| Compound | Case | Method | Remark | Harmonic frequency ω of the band's lowest-frequency mode [cm^-1] | Maximum harmonic wavenumber among the band's modes [cm^-1] | Harmonic wavenumber ν̃ probed by a surface-normal electric field [cm^-1] | Harmonic wavenumber for an electric field parallel to the surface [cm^-1] |
|---|---|---|---|---|---|---|---|
| α-cristobalite SiO2(101) with 4.9 single silanols per nm² | band of the bend of CH bonded to two C and Hf (mixed with the C-C stretch of CH bonded to two C and Hf; the 3rd highest in wavenumber of 7 such; 3 modes per cell) at the reacting site after the step O-H* + Hf(MeCp)2Me(OMe) → O-Hf(MeCp)Me(OMe)* + MeCpH, 1.6 nm² cell | r2SCAN+rVV10 | such values missed their lab check in r2SCAN+rVV10; the product may have lower forms | 1059 | 1101 | 1078 | 1073 |